Calculated properties

| crystal | symmetry | system | experimental value | method | result |
|---|---|---|---|---|---|
| Ga2Al4PAs5 | P3m1, #156 | strained +2.4% in shear between [0001] and [1-100] | - | PBEsol+D3(BJ) | strain energy per atom 1.267 meV atom⁻¹; shearing stress (τ) 0.768 GPa |
| MoSeTe | - | sheet | - | MACE-MPA-0 (machine-learned potential) | lowest optical phonon frequency at Γ (imaginary shown as negative) 128.4 cm⁻¹ |
| Hf4ZrN5 | I4/mmm | - | - | r²SCAN | volume 11.6 Å³/atom |
| MgYAuCd | F-43m | - | - | GGA-PBE | average DOS within approximately ±0.2 eV of the Fermi level 0.513 states/eV per atom; mean carrier speed at the Fermi energy 6.360 10⁵ m/s |
| Ga2CS | P3m1, #156 | - | - | HSE06@PBE | theoretical band gap 2.01 eV |
| anatase hafnia | I41/amd, #141 | - | HfO2 (monoclinic, P21/c): band gap 5.8 eV | HSE06@PBE | theoretical band gap 6.21 eV |
| BaSrCuO3 | Imm2 | - | - | SevenNet-0+D3(BJ) (machine-learned potential) | heat of formation -2.11 eV per atom |
| ScFeB4 | Pbam, #55 | - | - | GGA-PBE | volume 8.6 Å³/atom |